DFT results

2H-tungsten(IV) selenide, argon in an interstitial position | HSE | nearest-neighbour Ar–Se distance, charge state 0 2.76 angstrom